Calculated properties

PET-MAD corrected by r2SCAN+rVV10, by classical dynamics run on Na5TaWSe8 in No. 81, element: Na, temperature: 600, vacancies: 2 finished: log10 Na self-diffusivity (or upper limit) in MD simulations with a DFT-corrected force field at T = 600 K and 2% Na-site vacancy concentration = -4.90 cm²/s, log Na-ion conductivity (or upper bound) at 600 K with 2% Na vacancies = 0.11 log₁₀ of S/cm, activation energy for Na diffusion with 2% Na vacancies from MD with a DFT-corrected potential = 0.14 eV